- ZrMoN2 in P-6: r2SCAN+SOC DOS near EF (about ±0.4 eV) 0.197 states/eV per atom
- NaBiS2 in R-3m, with the lattice vectors of CuBiS2: r2SCAN (remark: without LO-TO splitting) highest optical phonon frequency at Γ 535 cm⁻¹